First-principles data

| Formula | Symmetry | Case | Theory | Result | measured |
|---|---|---|---|---|---|
| HfO2 | Cc, no. 9 | treated as non-magnetic | r2SCAN | density 10.28 g/cm³; cohesive energy 7.79 eV/atom | HfO2 (phase not stated): cohesive energy = 7.815 eV per atom (heats of formation); HfO2 (tetragonal, P42/nmc): density = 10 g/cm³ (high-temperature form) |
| GaSiO3 | C2/c, no. 15 | - | r²SCAN+rVV10, without spin-orbit coupling, over all directions | mean electron mass 1.98 electron masses | - |
| Cd4SeS3 | Pmn21 | - | r²SCAN+rVV10 | volume 25.8 Å³ per atom | - |
| BeGeP2 | I-42d, no. 122 | - | r2SCAN | electronic permittivity by r2SCAN 9.56 | - |